TiSi (space group Cmmm), -1% uniaxial strain along [100]
functional: DFT-PBEsol
volume: 14.1 Å³ per atom

VNiSi (space group F-43m)
functional: DFT-PBEsol
lattice constant a: 5.420 Å
density: 5.744 g/cm³
mean distance to the nearest neighbour: 2.347 Å